ZnCdSn2P3As (space group P1) (+2% biaxial strain in the (001) plane) was studied in PBEsol, where its total energy per atom referenced to zero strain equals 5.187 meV per atom and its mean biaxial stress (tension positive) equals 1.675 GPa.

GeSi<sub>3</sub> (space group P-4m2, #115) (biaxially strained by +1.5% in the (001) plane, cell otherwise fixed) was studied in optPBE-vdW, where its total energy per atom referenced to zero strain equals 5.356 meV per atom and its mean biaxial stress (tension positive) equals 2.652 GPa.

CsKCd2SPo2 (space group Cm) (+3.6% biaxial strain in the (001) plane, other dimensions held) was studied in PBEsol, where its total energy per atom referenced to zero strain equals 10.89 meV per atom and its mean biaxial stress (tension positive) equals 1.228 GPa.

Within GFN1-xTB (tight binding), Pt (space group Fm-3m, #225) (biaxially strained by +1% in the (110) plane) is found to have a total energy per atom referenced to zero strain of -1.623 meV per atom and a mean biaxial stress (tension positive) of -0.515 GPa.

WCaO<sub>4</sub> (space group I4<sub>1</sub>/a, #88) (+1.5% shear deformation between [001] and [110]) was studied in PET-MAD-S 1.6 (machine-learned potential), where its total energy per atom referenced to zero strain equals 0.326 meV per atom and its shearing stress equals 0.525 GPa.

CsAuF6 (space group R-3m) (-1% biaxial strain in the (0001) plane) was studied in SCAN+rVV10, where its total energy per atom referenced to zero strain equals 1.330 meV per atom and its mean biaxial stress (tension positive) equals -0.679 GPa.

Within PET-MAD-S 1.6 (machine-learned potential), In5GaAsPSb4 (space group Cm) (-0.5% uniaxial strain along [100]) is found to have a total energy per atom referenced to zero strain of 0.106 meV per atom and a σ (uniaxial, tension positive) of -0.217 GPa.

Within SevenNet-0 (machine-learned potential), L21 AlFeCo<sub>2</sub> (uniaxial strain ε = -1.5% along [111]) is found to have a total energy per atom referenced to zero strain of 2.056 meV per atom and a σ (uniaxial, tension positive) of -3.873 GPa.

SiGe (space group P21) (-2% uniaxial strain along [100]) was studied in r²SCAN, where its total energy per atom referenced to zero strain equals 4.724 meV per atom and its σ (uniaxial, tension positive) equals -3.884 GPa.

Within PET-MAD-S 1.6 (machine-learned potential), ZnMg<sub>3</sub>O<sub>4</sub> (space group Cmmm, #65) (biaxially strained by -2% in the (001) plane) is found to have a total energy per atom referenced to zero strain of 9.115 meV per atom and a mean biaxial stress (tension positive) of -8.003 GPa.

Within PBEsol, Mo<sub>2</sub>YLaN<sub>6</sub> (space group Amm2, #38) (biaxially strained by -1.5% in the (010) plane) is found to have a total energy per atom referenced to zero strain of 4.113 meV per atom and a mean biaxial stress (tension positive) of -3.120 GPa.

hexagonal close-packed Ru (uniaxial strain ε = +1.5% along [0001]) was studied in N12 (remark: doubtful), where its total energy per atom referenced to zero strain equals 4.670 meV per atom.

Within PBEsol+D3, TlPbRbBr<sub>6</sub> (space group P312, #149) (biaxially strained by +1.5% in the (11-20) plane, cell otherwise fixed) (remark: doubtful: it relaxed to a cell whose proportions differ from the given one's by over 8%) is found to have a total energy per atom referenced to zero strain of 2.001 meV per atom and a mean biaxial stress (tension positive) of 0.572 GPa.

thortveitite (Sc<sub>2</sub>Si<sub>2</sub>O<sub>7</sub>) (space group C2/m, #12) (under uniaxial strain of +1% in the [001] direction, other dimensions fixed) was studied in optB86b-vdW, where its total energy per atom referenced to zero strain equals 0.704 meV per atom and its σ (uniaxial, tension positive) equals 2.441 GPa.

Within PBEsol, ReB2-type RuB2 (space group P63/mmc) (+2% uniaxial strain along [0001]) (remark: doubtful) is found to have a total energy per atom referenced to zero strain of 8.179 meV per atom.

Within PET-OMat-S (machine-learned potential), infinite-layer NiLaO<sub>2</sub> (biaxially strained by -2.4% in the (001) plane) is found to have a total energy per atom referenced to zero strain of 18.49 meV per atom and a mean biaxial stress (tension positive) of -9.504 GPa.

Within PBEsol, Sn<sub>4</sub>GeSi<sub>3</sub> (space group R3m, #160) (+2.25% shear deformation between [1-100] and [0001]) is found to have a total energy per atom referenced to zero strain of 1.047 meV per atom and a shearing stress of 0.558 GPa.

GeSi<sub>2</sub> (space group I4<sub>1</sub>/amd, #141) (biaxially strained by +1.6% in the (001) plane) was studied in r²SCAN, where its total energy per atom referenced to zero strain equals 5.464 meV per atom and its mean biaxial stress (tension positive) equals 2.671 GPa.

Within PET-OMat-S (machine-learned potential), KNaTiF6 (space group P312) (+3% biaxial strain in the (10-10) plane) is found to have a total energy per atom referenced to zero strain of 3.200 meV per atom and a mean biaxial stress (tension positive) of 0.952 GPa.

Within LDA, CoMnZrGe (space group F-43m, #216) (biaxially strained by +3% in the (001) plane) is found to have a total energy per atom referenced to zero strain of 26.47 meV per atom and a mean biaxial stress (tension positive) of 10.59 GPa.

Within r2SCAN+D3(BJ), GaCl (space group Cmcm, #63) (uniaxial strain ε = -0.8% along [001]) (remark: doubtful: it relaxed to a cell whose proportions differ from the given one's by over 8%) is found to have a total energy per atom referenced to zero strain of 0.566 meV per atom and a σ (uniaxial, tension positive) of -0.658 GPa.

Within PBEsol, zinc blende CdS (space group F-43m, #216) (biaxially strained by +1% in the (110) plane) is found to have a total energy per atom referenced to zero strain of 1.172 meV per atom and a mean biaxial stress (tension positive) of 0.909 GPa.

wurtzite MgTe (space group P63mc) (-3% uniaxial strain along [11-20], other dimensions held) was studied in r²SCAN, where its total energy per atom referenced to zero strain equals 5.539 meV per atom and its σ (uniaxial, tension positive) equals -1.782 GPa.

Within r2SCAN+D3(BJ)-ATM, Cu2InGaS4 (space group I-4) (+1.8% shear strain between [001] and [110]) is found to have a total energy per atom referenced to zero strain of 0.904 meV per atom and a shearing stress of 0.819 GPa.